Computed values

When the band of the Si-O stretch of OH bonded to Si (mixed with the bend of OH bonded to Si; motion of the slab's own bonds; the lower in wavenumber of 2 such; 3 modes per cell) at the reacting site before the step Sn-O-H* + HfCl4 → Sn-O-HfCl3* + HCl (earlier: SnCl4 binds at O-H and loses Cl as HCl, then H2O replaces the grafted group's Cl with OH, releasing HCl (three times)) on α-cristobalite SiO2(101) with 4.9 single silanols per nm² (1.6 nm² cell) is calculated with PBEsol (remark: such values missed their lab check in r2SCAN+rVV10), the harmonic wavenumber (intensity-weighted mean) is 899 cm-1.